formula, case, method, remark, electronic energy of the octet relative to the sextet [eV]
gaseous Mo(PH3)⁻, "sextet, anion of: (phosphine)molybdenum", B2GP-PLYP-D3(BJ)//ωB97X-D3(BJ), the ion is at best metastable, 0.43
gaseous Cr(PF3)⁻, "sextet, anion of: (trifluorophosphine)chromium", B2GP-PLYP-D3(BJ)//ωB97X-D3(BJ), -, 0.32